We ran r2SCAN on dissolved V in W2C (P-31m) (rich limits set by the pure elements or spontaneous vacancies, ignoring other compounds) (remark: not checked against measurements) and found that its activation energy for interstitial diffusion at equilibrium under W-rich conditions, referenced to the most stable site is 6.21 eV and its activation energy for interstitial diffusion at equilibrium under C-rich conditions, referenced to the most stable site is 6.25 eV.
We ran r2SCAN+rVV10 on the band of the symmetric Ru-C stretch of CH3 bonded to three Ru (one mode per cell) at the reacting site after the step NMe2* → NMe* + CH3* (earlier: NMe2 is adsorbed alone) on bare Ru(0001) (1.0 nm² cell) (remark: the product may have lower forms) and found that its mean internuclear distance r of the bonds taking part in the stretch is 2.291 Å and its interatomic force constant along the bond axis, from the Cartesian Hessian is 2.1 eV/Å².
When aqueous-phase scission of the silicon–germanium bond in Si(GeH3)(OH)2-GeH3 (a molecular model for SiGe) by the HF2⁻ ion (2 extra explicit H2O, [etchant] = 1 M, associative pathway) is calculated with LC-ωPBE-D3(BJ)/SMD//B3LYP-D4 (remark: this method missed its lab check), the Gibbs free energy change from the separated reactants to the product complex at 25 °C is -85.5 kJ/mol.
We ran G0W0@ωB97X-D3(BJ)//ωB97X-D3(BJ) on gaseous SiF4(py) (name: tetrafluoro(pyridine)silicon) and found that its BE of occupied level 7 (levels counted from the highest, degeneracies grouped) is 15.0 eV, its BE of occupied level 8 (levels counted from the highest, degeneracies grouped) is 15.1 eV, its BE of occupied level 9 (levels counted from the highest, degeneracies grouped) is 15.6 eV, its BE of occupied level 10 (levels counted from the highest, degeneracies grouped) is 15.7 eV, its BE of occupied level 11 (levels counted from the highest, degeneracies grouped) is 15.8 eV and its BE of occupied level 12 (levels counted from the highest, degeneracies grouped) is 16.2 eV.
We ran HISS + one-dimensional multiphonon theory with HSE06 coupling on Cl on C's site next to vanadium (V, which isn't a vacancy) on Si's site in 4H-SiC (P63mc) (on the quasi-cubic site of C and the quasi-cubic site of Si, net spin 1 μB at charge +3 and 2 μB at charge +2) (remark: from an extrapolated curve; other routes probably dominate; the repulsion is overstated; such values missed their lab check badly, and real capture can be far faster) and found that its hole-capture cross section of the +2 charge state at 300 K, direct multiphonon process is 5.2e-22 cm².
We ran harmonic transition-state theory on r2SCAN+rVV10//rev-vdW-DF2 on the reaction HCOOH* → HCOO* + H* on Rh(111) precovered with 1.9 (EtCp) per nm² (1.57 nm² cell) (remark: the same calculation in rev-vdW-DF2 missed its lab check on clean surfaces' barriers; any barrier to entering the layer is left out; the slab's lower magnetic state isn't used) and found that its log10 γ (reaction probability per gas-phase collision with the surface, no blocking by the layer, 300 °C) is 0.0.
We ran RPBE//r2SCAN+rVV10 on the reaction Al(CF3COO)2* + F* + CF3COOH(g) → Al(CF3COO)3* + HF(g) at a top Al atom (originally bonded to 6 F) on α-AlF3(01-12) at its sixfold site (1.92 nm² cell) (remark: not checked against measurements; a state may be metastable) and found that its ligand uptake energy (negative = exothermic) is 2.01 eV.
When the band of the O-H stretch of OH bonded to Si (2 modes per cell) at the reacting site after the step O-SiMe3* + WF6 → O-WF5* + SiMe3F (earlier: SiMe3(NMe2) binds at O-H and loses NMe2 as HNMe2) on α-cristobalite SiO2(101) with 4.9 single silanols per nm² (1.6 nm² cell) is calculated with PBEsol (remark: not checked against measurements; the product may have lower forms), the IR band intensity per simulation cell (electric field along the surface normal) is 61 km/mol.